- MoFeAl (I4mm), (100) surface, 7.1 Å film: RPBE (remark: doubtful: it includes the strain energy of another functional's geometry) surface energy 2.74 J/m²
- NbSnS4 (P2/m), sheet, 4 layers: DFT-PBE density of states within about 0.2 eV of the Fermi level 0.426 states/eV per atom
- 1T-SnSe2 (P-3m1), sheet, 2 layers: SevenNet-0+D3(BJ) (machine-learned potential) cleavage energy 0.34 J/m²
- Mo3S4Se2, Cl_S center (site 3 of 4) in a sheet, 1 in 12: r²SCAN+D3(BJ) (remark: doubtful) ionization potential 4.45 eV